Computed values

With r2SCAN on HSE06 geometries, we obtain for B on Si's site next to vanadium (V, which isn't a vacancy) on Si's site in 4H-SiC [P63mc] (4H polytype, charge -1, spin 1/2, on the hexagonal site of Si and the quasi-cubic site of Si, about C1 symmetry, nucleus: Si with 4 C at 1.88 to 1.90 Å, 3.01 Å from the atom with the most spin) a net spin within the atom's Voronoi cell of 0.007 electrons.
Calculations on γ-InSe (R3m) with Cd on 3.12% of the In sites (5.3×10²⁰ cm⁻³) (bulk layered crystal, periodic array of neutral dopants, site beside 3 Se and 1 In (in its layer's lower half, along z), at the undoped r2SCAN+rVV10 lattice, site symmetry 3m) with r2SCAN on r2SCAN+rVV10 geometries (remark: not checked against measurements; another form is close in energy, and other methods may prefer it) yield a SOC-induced change in E_VBM − E_F (undoped host, rigid-band approximation, same hole concentration) of 0.013 eV.
Calculations on Hf₀.₅Zr₀.₅O₂ in the polar orthorhombic (Pca2₁) phase with anion-site N (3.12%) and compensating vacancies on 1.56% of the O sites ((111) epitaxial film, biaxial strain of +2%, alloy modelled by one Hf₁₆Zr₁₆O₆₁N₂ SQS, spatially uniform switching where the spacer layers turn polar and the polar layers turn into spacers) with r2SCAN+rVV10 yield a V_TS per cation of 34.23 Å³ and a theoretical band-gap energy (at the transition state) of 3.50 eV.
With HSE06 on r2SCAN geometries, we obtain for a Zn atom (bonded to 5 O; 2.50 Å from the defect) at interstitial H (charge -1; as a hydroxyl; nearest metals Zn at 2.4 Å, Zn at 2.5 Å, In at 2.7 Å, In at 2.9 Å and In at 3.0 Å) in amorphous mixed oxide of indium, gallium and zinc in the atomic proportions 2:1:2 (remark: such values missed their lab check; a learned potential made the glass; it may ionize in a larger cell; metals trap two of the electrons, and in HSE06 such forms are almost never as stable as charge +1; includes a lasting rearrangement of the glass) a ⁶⁷Zn NMR quadrupolar coupling parameter C_Q of 20.6 MHz.
Calculations on the near-interface indium dangling bond (backed by two arsenic atoms and one oxygen atom) in a stack of HfO₂ on indium-terminated InAs(001) (0.3 Å into the InAs from interface 1, the upper cation-terminated (001) face of InAs against HfO2, total charge 0, reaction: among the atoms of In• + HF, a step that breaks As-In and F-H and forms As-H) with r2SCAN+rVV10 (remark: one path at one site in one model; a more direct path may be much lower; not checked against measurements) yield a transition-state energy, E_TS, with the bare neutral dangling bond and HF in the gas phase as the energy zero of 0.04 eV.
Calculations on a Zn atom (with a share of the trapped electrons; neighbours O at 1.91, 2.00 and 2.35 Å; nearest metal Zn at 2.31 Å; 2.58 Å from the defect) at interstitial H (charge -1; as a hydroxyl; nearest metals Ga at 2.5 Å, Zn at 2.5 Å, Zn at 2.5 Å, Zn at 2.6 Å and Ga at 2.7 Å) in amorphous gallium zinc oxide with an atomic Ga:Zn ratio of 2:1 with HSE06 on r2SCAN geometries (remark: such values missed their lab check; a learned potential made the glass; metals trap two of the electrons; includes a lasting rearrangement of the glass) yield a ⁶⁷Zn NMR quadrupolar coupling parameter C_Q of 32.9 MHz and an EFG asymmetry parameter η of 0.77.
With RPBE on r2SCAN geometries, we obtain for Pt at an Ru site in a-Ru₈₀P₂₀ (site average) (remark: not checked against measurements; a learned potential made the glass; sites were chosen for an easy hop of the host's atom) a defect-pair binding energy with a neighbouring V_Ru (positive: attractive, negative: repulsive) of 0.24 eV and a vacancy exchange barrier with a neighboring Ru vacancy of 0.93 eV.
With r2SCAN, we obtain for interstitial W in Ta4N3 [I4/mmm] (vacancy-ordered rock-salt structure) (remark: not checked against measurements; the ideal crystal is unstable in this method) a W defect formation energy (reference: elemental bulk W) of 9.23 eV.